With r2SCAN meta-GGA, we obtain for fluorine at the oxygen position in cubic Y2O3 (Ia-3) (q = -1) an Y Bader charge (one atom, 4.1 Å from the defect center) of 2.20 e and an O Bader charge (one atom, 4.1 Å from the defect center) of -1.48 e.